First-principles data

## PbZrO3 (lead zirconate) (space group Pnma)
DFT (PBEsol) results
ΔE (vs. Amm2 phase): -4.39 meV atom⁻¹